Calculated properties

formula, symmetry, system, method, remark, result
Si32C16O48H32 supercell representing OSG (SiCOH) with one CH2 bridge per three oxygen bridges, -, "reaction Si-O + HCl → Si-Cl + H-O of one molecule with one Si-O bond, single site chosen for a low-energy transition state: bond length 1.63 Å, Si under attack with 2 O and 2 C neighbors, departing O with 2 Si neighbors and a bond angle of 134°", r2SCAN on r2SCAN+rVV10 geometries, "barely checked against measurements; the glass is a bond-switching model; probably about 0.2 eV too low, to judge by coupled cluster on molecules; the attacked bond doesn't fully break", TS energy (relative to the isolated molecule and bare glass) 1.12 eV; activation energy relative to the molecule's lowest-energy state next to the bond 1.34 eV
"(001) face of germanium (2×1 structure, rest of the surface covered with H)", -, "band of the Ge-Si stretch of SiH3 bonded to Ge (2 modes per cell) at the reacting site after the step Si2H6(g) → SiH3* + SiH3* (at the two atoms of one dimer (bare Ge and bare Ge)), computational cell 2.6 nm² in area", r2SCAN+rVV10, the product may have lower forms, d_avg of the bonds involved in the stretching mode 2.380 Å; longitudinal Cartesian force constant between the bonded atoms 8.5 eV/Å²
gas-phase ion-pair formation e⁻ + ZnEt(nBu) → Zn(nBu)⁺ + C2H5⁻ + e⁻, -, -, B2GP-PLYP-D3(BJ)//ωB97X-D3(BJ), not checked against measurements, "Eth (thermochemical, 0 K) 9.86 eV"
shorted metal-ferroelectric-metal structure of Pca2_1 HfO2(001) with V(110) as top and bottom electrodes, -, "8-cation-plane slab, vanadium in the bcc structure strained in plane to fit the ferroelectric, abrupt interfaces, no domain walls, polarization taken relative to the cubic CaF2-type phase", LDA on r2SCAN+rVV10 geometries, the same calculation in HSE06 missed its lab check, n-type Schottky barrier with polarisation pointing away from the interface 1.07 eV; Φn (P pointing toward the interface) 0.81 eV; hole Schottky barrier height with polarization pointing away from the interface 3.21 eV; hole Schottky barrier height with polarization pointing toward the interface 3.47 eV
tetragonal (P42/nmc) HfO2 with Ce on 12.5% of the cation sites, -, "clamped to the polar phase's (001) plane at 0% biaxial strain, in its own lowest orientation, one quasi-random Hf28Ce4O64 cell", r2SCAN+rVV10, "the tetragonal cell is distorted, and is tetragonal only on average", density ρ 9.990 g/cm³; effective polar phonon wavenumber 224 cm⁻¹
bare m-ZrO2(-111) surface, -, "surface O atom (bonded to H and 2 Zr; 0.1 Å above the adsorbate-free surface's top heavy atom) beside reacted H2O2 (split into HO2 (on Zr) and H (on O)), adsorbate coverage of 0.75 per nm²", r2SCAN ΔSCF on r2SCAN+rVV10 geometries, "its lab check passed, but had no case like this; other products may be lower", O 1s core-electron binding energy (CEBE) from the adsorbate-free substrate's vacuum level on a scale anchored to one measured line 536.83 eV; O 1s CLS relative to the substrate component 1.68 eV; O 1s initial-state shift vs. the substrate line 0.47 eV; final-state contribution to the O 1s core-level shift relative to the substrate peak 1.21 eV
gaseous SiMe(SH), -, name: methyl(sulfanyl)silicon, PBE0-D3(BJ)//ωB97X-D3(BJ), not checked against measurements, ionization energy without geometry relaxation 8.49 eV; adiabatic ionisation potential (AIP) 8.07 eV; vertical electron affinity (VEA) 0.42 eV; adiabatic electron affinity EA_ad 0.65 eV; vertical detachment energy (VDE) of the anion 0.75 eV
"W native oxide, modeled as a-WO3 with 4.1 OH/nm²", -, "H2O adsorbed on a full inhibitor layer of acetic acid (bound by AcOH + OH* → C2H3O2* + H2O; 3.4 per nm²), 1.46 nm² of surface per supercell", transition-state theory on r2SCAN+rVV10, this method missed its lab check on layers' densities and losses; one patch of a glass that a learned potential made, "Arrhenius desorption activation energy of the intact molecule at 250 °C 0.79 eV; lg(A/s⁻¹) for desorption of the undissociated molecule, T = 250 °C 16.8; 150 °C rate constant for desorption as the intact molecule, as log10(k/s⁻¹) 7.3; 250 °C rate constant for desorption as the intact molecule, as log10(k/s⁻¹) 9.2; 350 °C rate constant for desorption as the intact molecule, as log10(k/s⁻¹) 10.4; 450 °C rate constant for desorption as the intact molecule, as log10(k/s⁻¹) 11.2"
bare MgO(100), -, "reaction HfCl4 → HfCl3* + Cl* (dissociative adsorption), 1.41 nm² cell", HSE06-D3(BJ)//r2SCAN+rVV10, not checked against measurements, "energy of adsorption before reaction, with negative values for bound states -2.95 eV"
InGaZnO4 with an amorphous structure, -, "In atom (neighbours O at 2.05, 2.08, 2.14, 2.14 and 2.21 Å; nearest metal Ga at 2.93 Å), sample 4, generated by quenching, no defect introduced", r2SCAN ΔSCF, not checked against measurements; a learned potential made the glass, In 3d XPS binding energy shift vs. the mean over In atoms in the defect-free film -0.37 eV
dissociation of adsorbed Ti(CH3CH(CH3)O)4 into adsorbed Ti(CH3CH(CH3)O)3 and CH3CH(CH3)O on Al-terminated Al3Ti(110), -, -, harmonic transition-state theory on optB88-vdW//rev-vdW-DF2, the same calculation in rev-vdW-DF2 missed its lab check on barriers, log10(kf/s⁻¹) at 200 °C 5.5; log10(kf/s⁻¹) at 300 °C 6.9; log10(kf/s⁻¹) at 400 °C 7.9; base-10 logarithm of the per-site reverse rate constant in s⁻¹ at 300 °C and unit coverages 6.2; log10 of the reaction probability per incident gas molecule at 300 °C 0.0
gaseous OsCl3, -, name: osmium trichloride, ωB97X-D3(BJ), -, smallest osmium–chlorine internuclear separation (central atom to ligand) 2.166 Å; max. central atom-ligand distance d(Os-Cl) 2.216 Å; smallest Cl–Os–Cl bond angle 105 deg; max. bond angle Cl-Os-Cl 149 deg
dissociative electron attachment to gas-phase Si(NCO)4 forming NCO⁻ and Si(NCO)3, -, -, B2GP-PLYP-D3(BJ)//ωB97X-D3(BJ), not checked against measurements, "Eth (thermochemical, 0 K) 1.83 eV"
BH3* dissociation to BH2* + H* on Cl/Mo(110) with 5.3 Cl atoms/nm², -, slab area 1.12 × 10⁻¹⁴ cm² per cell, harmonic transition-state theory on rev-vdW-DF2, "this method missed its lab check on clean surfaces' barriers; the layer rearranges into a higher form than its reference, and a lower one may exist", base-10 logarithm of the per-site reverse rate constant in s⁻¹ at 300 °C and unit coverages 8.4
LuNi4B, P6/mmm, -, RPBE, not checked against measurements, "a-axis ρ₀λ figure of merit in the constant-mean-free-path approximation 23.5 ×10⁻¹⁶ Ω m²; c-axis ρ₀λ figure of merit in the constant-mean-free-path approximation 9.43 ×10⁻¹⁶ Ω m²; (ρ₀λ)_avg, average over transport directions, constant mean free path 15.7 ×10⁻¹⁶ Ω m²"
the gas-phase reaction Zn(OMe)2 → ZnH(OMe) + HCHO, -, -, transition-state theory on CCSD(T)//PBE0-D3(BJ), not checked against measurements, log10(k∞/s⁻¹) at 200 °C -4.5; log10(k∞/s⁻¹) at 300 °C -1.4; log10(k∞/s⁻¹) at 400 °C 0.7
gaseous IrF5, -, -, r2SCAN-D4//ωB97X-D3(BJ), "the singlet is spin-contaminated, so the true gap may be twice this; a ground state's spin is unsure; strong spin-orbit coupling is left out", E(singlet) − E(triplet) 27.1 kJ mol⁻¹
vapor-phase oxidative addition (OA) step Rh(CH2CHCH2)(CO)2 + CH3CH2I → Rh(CH2CHCH2)(C2H5)I(CO)2, -, -, ωB97X-D3(BJ), -, "Hirshfeld stockholder charge of the first reactant's rhodium atom 0.16 e; C–I bond length (reacting bond, second reactant) 2.13 Å; Mayer bond order of the reacting C-I bond in the second reactant 1.03; Hirshfeld charge of the reacting C atom in the second reactant -0.08 e"
HCl adsorbed on α-cristobalite SiO2(101) with 4.9 Si-H per nm², -, "coverage 0.61 per nm², intact", r2SCAN+rVV10, -, "d_min(H···O) for Cl-H···O hydrogen bonds donated by the adsorbate 1.99 Å; largest Cl-H bond length change, adsorbed minus free molecule 0.014 Å"
monoclinic (P21/c) HfO2 with Zr on 50% of the cation sites, -, "stress-free, one quasi-random Hf16Zr16O64 cell", PBEsol, -, pseudocubic short-axis length 5.112 Å; intermediate-length cell edge in the pseudocubic setting 5.194 Å; longest pseudocubic lattice parameter 5.283 Å
chlorine-terminated Si(001) 2×1 surface, -, "band of the antisymmetric Ge-H stretch of GeH3 bonded to Ge (2 modes per cell) at the reacting site after the step GeH4(g) + Cl* → GeH3* + HCl(g) (at a surface Ge atom next to Si), computational cell 2.4 nm² in area", r2SCAN+rVV10, "not checked against measurements; this method's intensities are noisy on Si and Ge, and weak ones by twofold or more; the product may have lower forms", IR intensity per cell with the field normal to the surface 1.0 km/mol
single N-for-O substitution in an amorphous oxide with cation composition In:Ga:Zn = 10:1:1, -, "on a threefold-coordinated O site with Ga (1.84, 1.86 Å) and Zn (1.94 Å) neighbors in the pristine host", HSE06, "a learned potential made the glass; not checked against measurements, and a related check on crystals missed; a single hole may be bound too weakly; one site in one model; includes a lasting rearrangement of the glass", (+/0) level's depth below the conduction band minimum 0.01 eV; (0/-) level's depth below the conduction band minimum -0.04 eV; (+/0) level relative to the valence band maximum 2.12 eV; (0/-) level relative to the valence band maximum 2.16 eV
ZnO, -, "C_O, charge -1, spin 1/2, about C1 symmetry, nucleus: Zn with 1 C at 1.95 Å and 3 O at 1.99 to 2.03 Å, 1.95 Å from the atom with the most spin", HSE06, -, CQ(⁶⁷Zn) -19.9 MHz; asymmetry parameter η 0.21; ∫(ρ↑ − ρ↓) dV over the atom's Voronoi cell 0.050 electrons; s-orbital spin population in the atom's PAW sphere 0.011 electrons; atomic p spin population ρp (PAW sphere) 0.018 electrons; d-projected spin magnetization within the atom's PAW sphere 0.020 electrons
the reaction NiCl* + H* → Ni* + HCl* on Al/Ni-terminated NiAl(110), -, -, harmonic transition-state theory on r2SCAN+rVV10//rev-vdW-DF2, "the same calculation in rev-vdW-DF2 missed its lab check on barriers; only an estimate, as no saddle converged", "log10 of the site-normalized forward rate constant in s⁻¹ at unit coverages, 200 °C -4.8; log10 of the site-normalized forward rate constant in s⁻¹ at unit coverages, 300 °C -1.3; log10 of the site-normalized forward rate constant in s⁻¹ at unit coverages, 400 °C 1.1; base-10 logarithm of the per-site reverse rate constant in s⁻¹ at 300 °C and unit coverages 13.1"